First-principles data

antipolar Pbca-ZrO<sub>2</sub> with 3.12% of the host cations replaced by beryllium and 1.56% of the oxygen sites left vacant to compensate, clamped to the polar phase's (001) plane at 0% biaxial strain, in its own lowest orientation, one quasi-random Zr31BeO63 cell by r2SCAN+rVV10 → effective coordination number of Be 3.0, mean bond length of Be 1.566 Å, effective coordination number of Zr 6.7, mean bond length of Zr 2.144 Å, effective coordination number of O 3.3, mean bond length of O 2.114 Å
layered hexagonal (held flat) BeO with Zn on 41.7% of the cation sites, stress-free, one quasi-random Be28Zn20O48 cell by r2SCAN+rVV10 → effective coordination number of Be 3.2, mean bond length of Be 1.616 Å, effective coordination number of Zn 3.8, mean bond length of Zn 1.944 Å, effective coordination number of O 2.5, mean bond length of O 1.661 Å